ωB97X-D3(BJ) gives the pre-reaction complex of the gas-phase silylation RhCl₃ + Si₂Cl₆ → Rh(SiCl₃)Cl₂ + SiCl₄ (singlet state) a r(Rh–Cl) of the scissile bond of 2.21 Å, a rhodium-chlorine bond order from Mayer analysis for the bond that the reaction breaks of 0.94, a length of the Si-Si bond cleaved in the reaction of 2.33 Å, a Mayer bond order of the Si-Si bond cleaved in the reaction of 0.90, a separation of the rhodium and silicon atoms between which the reaction forms a bond of 3.57 Å and a bond order (Mayer) of the Rh–Si bond formed on going from reactants to products of 0.00.
ωB97X-D3(BJ) gives the reactant complex of the gas-phase protolysis Rh(NH2)2Cl + NH3 → Rh(NH2)3 + HCl (singlet) a r(Rh–Cl) of the scissile bond of 2.33 Å, a rhodium-chlorine bond order from Mayer analysis for the bond that the reaction breaks of 0.74, a r(H–N) of the scissile bond of 1.02 Å, a hydrogen-nitrogen bond order from Mayer analysis for the bond that the reaction breaks of 0.96, a separation of the rhodium and nitrogen atoms between which the reaction forms a bond of 2.14 Å and a bond order (Mayer) of the Rh–N bond formed on going from reactants to products of 0.43.